DFT results

Task: estimate the PBE0-D3(BJ)/SMD//B3LYP-D4 result for the reaction of the HF2⁻ anion with WO2(OH)–OWO2OH (model compound for WO3) that cleaves the W–O linkage in water (6 further explicit waters, etchant at 1 mol/L, a path on which the metal first binds the new group) (remark: this method missed its lab check; the metal has fewer neighbors than in many solids, so may react far more easily than its film; the metal may hold too few waters; ωB97M-V's barriers on metals are below measured ones; forms with a further bridge, which can be much lower, were left out).
Answer: effective activation Gibbs energy at 25 °C (maximum rise above the lowest preceding minimum, reactants included) 56.4 kJ/mol and log10 of the pseudo-first-order Eyring rate constant per bond in s⁻¹ at 25 °C and 1 mol/L etchant 2.9